Calculated properties

compound	symmetry	case	method	remark	surface formation energy [J/m²]
HeCa3Al2O6	I4/mmm	(001) surface	DFT (r2SCAN)	-	1.00
monoclinic V4SnO12	C2, #5	(110) facet	DFT (r2SCAN)	may be polar	0.52
orthorhombic phosphoryl nitride	I212121, #24	(101) facet	DFT (r2SCAN)	may be polar	2.02
orthorhombic AlCdSbTe	Pmn21, #31	(010) facet	r2SCAN+rVV10	-	0.35
cubic In3La	Pm-3m, #221	(111) facet	DFT (r2SCAN)	-	0.74
rhombohedral Th2CN	R-3m, #166	(10-14) facet	DFT (r2SCAN)	-	0.98
Hf3N	R-3c	(11-23) surface	DFT (r2SCAN)	-	2.07
triclinic InNb48Si15	P1, #1	(1-10) facet	DFT (r2SCAN)	-	2.12
rhombohedral Ti2MnZnO6	R3, #146	(10-14) facet	r2SCAN+U	-	0.97
Ba2TiO4	P21/c	(010) surface	r2SCAN+rVV10	-	0.83
monoclinic Rb3Se2H	P21/c, #14	(011) facet	r2SCAN+rVV10	-	0.20
triclinic Ga8Cd15PbAg8S32	P1, #1	(01-1) facet	DFT (r2SCAN)	-	0.31
hexagonal AlMg14Sb	P-6m2, #187	(0001) facet	DFT (r2SCAN)	-	0.50
FeB-type titanium monosilicide	Pnma, #62	(110) facet	DFT (r2SCAN)	-	1.91
trigonal ZrMnI6	P-31c, #163	(11-24) facet	r2SCAN+rVV10	-	0.21
wurtzite-stannite CZGS	-	(110) facet	DFT (r2SCAN)	-	0.34
orthorhombic potassium strontium orthovanadate	Pnma, #62	(010) facet	DFT (r2SCAN)	-	0.70
Ba3MoN4	Pbca	(210) surface	DFT (r2SCAN)	-	0.73
cubic V3Hf3N	Fd-3m, #227	(331) facet	r2SCAN+rVV10	-	2.62
rhombohedral Sn15TiS32	R-3m, #166	(11-20) facet	DFT (r2SCAN)	-	0.42
orthorhombic SnPdHo	Pnma, #62	(010) facet	DFT (r2SCAN)	-	1.21
orthorhombic Zr8Mg	Cmcm, #63	(221) facet	DFT (PBEsol)	-	1.72
Nb4CrSi3	I4/mcm	(001) surface	DFT (r2SCAN)	-	2.32
monoclinic GdHCl2	P21/m, #11	(100) facet	r2SCAN+rVV10	-	0.11
tetragonal Ga16Mg7CaSi8As32	I-42m, #121	(103) facet	DFT (r2SCAN)	-	0.76
cubic FeMn2Si	F-43m, #216	(111) facet	DFT (PBEsol)	-	3.17
B2 rhodium aluminide	-	(221) facet	DFT (r2SCAN)	-	2.34
Fe2Al13	P-1	(101) surface	DFT (r2SCAN)	-	1.18
MAX-phase InZr2N	-	(20-21) facet	DFT (LDA)	-	1.83
Cs2Mo3O10	C2/c	(111) surface	DFT (r2SCAN)	perhaps lowered by a distortion	0.26
rhombohedral Pd2Ca3	R-3, #148	(11-20) facet	r2SCAN+rVV10	-	0.85
BaAu2O4	I41/a	(213) surface	DFT (r2SCAN)	may be polar	1.35